- bare amorphous HfO2, surface Hf atom (bonded to 5 O, and to O of the adsorbate; 1.9 Å below the adsorbate-free surface's top heavy atom) beside reacted EtOH (split into C2H5O (on Hf) and H (on O)), coverage 0.84 per nm²: HSE06 ΔSCF on r²SCAN+rVV10 geometries (remark: its lab check passed, but had no case like this; one small patch, and a learned potential made the glass; other products may be lower; less sure for a transition metal in a compound) core-level Hf 4f7/2 binding-energy shift (relative to the substrate's own line) -0.19 eV